CCSD(T)//ωB97X-D3(BJ) gives the gas-phase reaction e + InHF<sub>2</sub> → InF<sub>2</sub> + H⁺ + 2e (remark: not checked against measurements) a thermodynamic threshold energy at 0 K of 16.55 eV.
B2GP-PLYP-D3(BJ)//ωB97X-D3(BJ) gives the gas-phase dissociative electron attachment e⁻ + Rh(allyl)2 → Rh(allyl)⁻ + allyl (remark: not checked against measurements) a thermodynamic threshold energy at 0 K of 2.32 eV.
ωB97M-V//ωB97X-D3(BJ) gives the gas-phase dissociative ionization e⁻ + PO(OMe) → PO + OCH3⁺ (rearranged) + 2 e⁻ (remark: not checked against measurements) a thermodynamic threshold energy at 0 K of 11.50 eV.
PBE0-D3(BJ)//ωB97X-D3(BJ) predicts that the gas-phase ion-pair formation e⁻ + nBuNH2 → nPr⁻ + CH2NH2⁺ + e⁻ (parent molecule: butylamine) (remark: not checked against measurements) has a thermodynamic threshold energy at 0 K of 9.86 eV.
r2SCAN-D4//ωB97X-D3(BJ) predicts that the gas-phase dissociative electron attachment e⁻ + SnCl3(OiPr) → SnCl3⁻ + OiPr (remark: not checked against measurements) has a thermodynamic threshold energy at 0 K of -1.06 eV.
B2GP-PLYP-D3(BJ)//ωB97X-D3(BJ) predicts that the gas-phase dissociative ionization e⁻ + Ni(vtms)(CO)2 → Ni(vtms)(CO)⁺ (rearranged) + CO + 2 e⁻ (vtms: vinyltrimethylsilane) (remark: not checked against measurements; the double hybrid and the other functionals disagree) has a thermodynamic threshold energy at 0 K of 9.85 eV.
B2GP-PLYP-D3(BJ)//ωB97X-D3(BJ) predicts that the electron-impact fragmentation of WOCl<sub>4</sub>(AsH<sub>3</sub>) gas into the cation WCl<sub>4</sub>(AsH<sub>3</sub>)⁺ and the atomic anion O⁻ (remark: not checked against measurements) has a thermodynamic threshold energy at 0 K of 12.33 eV.
B2GP-PLYP-D3(BJ)//ωB97X-D3(BJ) predicts that the gas-phase ion-pair formation e⁻ + Al(NEtMe)2 → Al(NEtMe)⁺ + NEtMe⁻ + e⁻ (remark: not checked against measurements) has a thermodynamic threshold energy at 0 K of 9.15 eV.
PBE0-D3(BJ)//ωB97X-D3(BJ) predicts that the W(CO)<sub>4</sub>⁺ + PH<sub>3</sub> + 2e⁻ channel in electron ionization of gas-phase W(CO)<sub>4</sub>(PH<sub>3</sub>) (remark: not checked against measurements) has a thermodynamic threshold energy at 0 K of 9.90 eV.
PBE0-D3(BJ)//ωB97X-D3(BJ) gives the gas-phase dissociative electron attachment e⁻ + ZnMe(OCH2CF3) → Zn(OCH2CF3) + CH3⁻ (remark: not checked against measurements) a thermodynamic threshold energy at 0 K of 3.21 eV.
ωB97M-V//ωB97X-D3(BJ) gives the gas-phase DI channel e⁻ + SiCl<sub>2</sub>Br<sub>2</sub> → 2e⁻ + SiClBr<sub>2</sub>⁺ + Cl (remark: not checked against measurements) a thermodynamic threshold energy at 0 K of 12.22 eV.
ωB97M-V//ωB97X-D3(BJ) predicts that the gas-phase dissociative ionization e⁻ + SiCl2(NH2) → SiCl(NH2) + Cl⁺ + 2 e⁻ (remark: not checked against measurements) has a thermodynamic threshold energy at 0 K of 15.57 eV.
ωB97M-V//ωB97X-D3(BJ) gives the gas-phase dissociative electron attachment e⁻ + HfOCl2 → HfOCl⁻ + Cl (remark: not checked against measurements) a thermodynamic threshold energy at 0 K of 3.04 eV.
r2SCAN-D4//ωB97X-D3(BJ) predicts that the gas-phase dissociative ionization e⁻ + V(O)Me → VO + CH3⁺ + 2 e⁻ (remark: not checked against measurements) has a thermodynamic threshold energy at 0 K of 12.34 eV.
ωB97M-V//ωB97X-D3(BJ) gives the gas-phase dissociative electron attachment e⁻ + Cu(acac)(OH2) → Cu(OH2)⁻ (as loosely held pieces) + acac (acac: acetylacetonato) (remark: not checked against measurements) a thermodynamic threshold energy at 0 K of 2.57 eV.
CCSD(T)//ωB97X-D3(BJ) gives the gas-phase dissociative ionization e⁻ + InH3(SMe2) → InH2(SMe2)⁺ + H + 2 e⁻ (remark: not checked against measurements) a thermodynamic threshold energy at 0 K of 8.72 eV.
PBE0-D3(BJ)//ωB97X-D3(BJ) predicts that the gas-phase ion-pair formation e⁻ + Mo(iPrCp)H2 → MoH2⁺ (rearranged) + iPrCp⁻ + e⁻ (remark: not checked against measurements) has a thermodynamic threshold energy at 0 K of 8.83 eV.
ωB97M-V//ωB97X-D3(BJ) gives the H-loss channel forming SiCl<sub>2</sub>I⁻ in DEA to gaseous SiHCl<sub>2</sub>I (remark: not checked against measurements) a thermodynamic threshold energy at 0 K of 0.62 eV.
ωB97M-V//ωB97X-D3(BJ) predicts that dissociative electron attachment to gas-phase IrBr<sub>2</sub> yielding Br⁻ and IrBr (remark: not checked against measurements) has a thermodynamic threshold energy at 0 K of 0.04 eV.
ωB97M-V//ωB97X-D3(BJ) predicts that dissociative electron attachment to gas-phase SOF<sub>3</sub> yielding O⁻ and SF<sub>3</sub> (remark: not checked against measurements) has a thermodynamic threshold energy at 0 K of 2.50 eV.
PBE0-D3(BJ)//ωB97X-D3(BJ) predicts that the gas-phase dissociative electron attachment e⁻ + c-Si5H10 → H9Si5 (SMILES [SiH]1[SiH2][SiH2][SiH2][SiH2]1) + H⁻ (parent molecule: cyclopentasilane) (remark: not checked against measurements) has a thermodynamic threshold energy at 0 K of 2.87 eV.
B2GP-PLYP-D3(BJ)//ωB97X-D3(BJ) predicts that the gas-phase dissociative ionization e⁻ + MoCl4(PMe3) → MoCl4 + PMe3⁺ + 2 e⁻ (remark: not checked against measurements) has a thermodynamic threshold energy at 0 K of 9.28 eV.
r2SCAN-D4//ωB97X-D3(BJ) gives the gas-phase dissociative electron attachment e⁻ + InH2(OEt) → InH2⁻ + OEt (remark: not checked against measurements; a structure keeps a stray imaginary mode) a thermodynamic threshold energy at 0 K of 1.79 eV.
B2GP-PLYP-D3(BJ)//ωB97X-D3(BJ) predicts that the gas-phase dissociative electron attachment e⁻ + AlMe2(NSi2H6) → AlMe2⁻ + NSi2H6 (remark: not checked against measurements) has a thermodynamic threshold energy at 0 K of 4.22 eV.
ωB97M-V//ωB97X-D3(BJ) gives the gas-phase dissociative ionization e⁻ + Y(OMe)3 → Y(OMe)2⁺ + OCH3 + 2 e⁻ (remark: not checked against measurements) a thermodynamic threshold energy at 0 K of 10.15 eV.
B2GP-PLYP-D3(BJ)//ωB97X-D3(BJ) predicts that dissociative electron attachment to gas-phase W(CF<sub>3</sub>)F<sub>5</sub> forming CF<sub>3</sub>⁻ and WF<sub>5</sub> (remark: not checked against measurements) has a thermodynamic threshold energy at 0 K of 0.09 eV.
r2SCAN-D4//ωB97X-D3(BJ) gives the gas-phase dissociative ionization e⁻ + Mo(NtBu)H → Mo(NtBu)⁺ + H + 2 e⁻ (remark: not checked against measurements) a thermodynamic threshold energy at 0 K of 8.89 eV.
CCSD(T)//ωB97X-D3(BJ) predicts that the gas-phase dissociative ionization e⁻ + MoH5 → MoH4 + H⁺ + 2 e⁻ (remark: not checked against measurements) has a thermodynamic threshold energy at 0 K of 15.76 eV.
r2SCAN-D4//ωB97X-D3(BJ) gives the gas-phase reaction e + IrHF → IrH + F⁺ + 2e (remark: not checked against measurements; a ground state's spin is unsure) a thermodynamic threshold energy at 0 K of 21.59 eV.
PBE0-D3(BJ)//ωB97X-D3(BJ) predicts that the gas-phase ion-pair formation e⁻ + GeEtCl → GeCl⁻ + C2H5⁺ + e⁻ (remark: not checked against measurements) has a thermodynamic threshold energy at 0 K of 9.31 eV.
ωB97M-V//ωB97X-D3(BJ) gives the gas-phase ion-pair formation e⁻ + ZnMe2(SMe2) → ZnMe(SMe2)⁺ + CH3⁻ + e⁻ (remark: not checked against measurements) a thermodynamic threshold energy at 0 K of 8.10 eV.
r2SCAN-D4//ωB97X-D3(BJ) gives the gas-phase dissociative electron attachment e⁻ + BBr3(NCMe) → BBr2(NCMe)⁻ + Br (NCMe: acetonitrile) (remark: not checked against measurements) a thermodynamic threshold energy at 0 K of 1.18 eV.